crystal, case, functional, remark, result
α-gallium nitride, "(Mn_Ga + v_Ga) complex, minimum-energy configuration at every charge state", HSE, the spin is unsure; not checked against measurements, "(+1/0) charge transition level above the VBM at -1.5% hydrostatic volume change 1.021 eV; (+1/0) charge transition level above the VBM at +1.5% hydrostatic volume change 0.959 eV; Fermi level above EV at which the stable charge state changes between +1 and 0, with -2% biaxial strain in the (001) plane 1.056 eV; Fermi level above EV at which the stable charge state changes between +1 and 0, with +2% biaxial strain in the (001) plane 0.782 eV; thermodynamic transition level (+1/0) relative to the valence band maximum, uniaxial stress along [100] giving -1% strain, energetically preferred orientation 0.982 eV; thermodynamic transition level (+1/0) relative to the valence band maximum, uniaxial stress along [100] giving +1% strain, energetically preferred orientation 0.950 eV"
sapphire (alumina), "(Ca_Al + Cu_i) complex, charge +1, spin 1/2, about C1 symmetry, nucleus: O with 4 Al at 1.88 to 2.09 Å and 1 Cu at 2.02 Å, 2.02 Å from the atom with the most spin", HSE, -, ¹⁷O HFC principal value Aii (lowest in magnitude) -5.82 MHz; intermediate-magnitude principal value of the ¹⁷O hyperfine tensor -5.94 MHz; ¹⁷O principal hyperfine coupling constant (largest in magnitude) -25.7 MHz; core spin-polarisation contribution to A_iso(¹⁷O) 4.58 MHz
gas-phase protolysis MnCp2 + HCOOH → Mn(HCOO)Cp + CpH, -, ωB97X-D3(BJ), -, separation between the H and O atoms of the second reactant's reacting bond 0.97 Å; Mayer bond order in reactant 2 of the H–O bond involved in the reaction 0.95
hydroxylated (101) face of α-cristobalite SiO2 with 4.9 OH nm⁻² present as single silanols, "band of the Si-O stretch of OH bonded to Si (3 modes per cell) at the reacting site after the step O-HfCl3* + MeNH2 → O-HfCl2(NHMe)* + HCl (earlier: HfCl4 binds at O-H and loses Cl as HCl), A_cell = 1.6 nm²", r2SCAN+rVV10, the product may have lower forms, mean internuclear distance r of the bonds taking part in the stretch 1.617 Å; longitudinal Cartesian force constant between the bonded atoms 28.1 eV/Å²